Computed values

Compound & Symmetry & System & experiment & Method & Remark & Result \\
\hline
CaZn2P2 & P-3m1 & - & - & B3LYP & - & calculated band gap E$_{g}$ 2.03 eV \\
YAG (Y$_{3}$Al$_{5}$O$_{12}$) & - & - & - & PBEsol & the highest polar mode's & ν$_{TO}$(Γ) 775 cm-1 \\
AlTi4N3 & P63/mmc & - & - & r²SCAN & - & C11 438 GPa; C33 395 GPa \\
rock-salt NiO & - & - & electronic permittivity = 5.4 & BLYP & - & high-frequency dielectric constant 16.4 \\
α-SrSiO$_{3}$ & - & - & formation enthalpy = -1633.9 kJ/mol (298 K) & PBE & - & enthalpy of formation -3.01 eV/atom \\
tetragonal TlInSe$_{2}$ & - & on the r2SCAN+rVV10 structure & band gap = 1.22 eV (single crystal, 300 K, indirect) & HSE06 & - & calculated band gap E$_{g}$ 1.11 eV \\
tetragonal BaO2 & I4/mmm & - & formation enthalpy = -629.7 kJ/mol (298 K) & HSEsol & - & enthalpy of formation -2.01 eV/atom \\
magnesiochromite (MgCr$_{2}$O$_{4}$) & - & - & - & MS2 & in its own antiferromagnetic order & net spin moment 0.00 μB/atom \\